Calculated properties

a freestanding (001)-oriented ZrO2 thin film 6 cation layers thick, cut from the ferroelectric orthorhombic Pca2_1 phase (polar axis c, 1×2 cell, with 2 × (OH⁻ added on the positive face and H⁺ added on the negative face), doped with 1 N for O and 1 F for O per 53 Å² cell, dopants in the outermost cation layer at the polarization's negative face) was studied in r2SCAN+rVV10 (remark: not checked against measurements), where its mean number of cations bound to NH2 equals 2, its mean bond length of NH2 equals 2.31 Å, its mean Bader charge of NH2 equals -0.60 e, its mean cation coordination number of F equals 1, its average F bond length equals 2.060 angstrom and its mean net atomic charge of F from Bader analysis equals -0.80 e.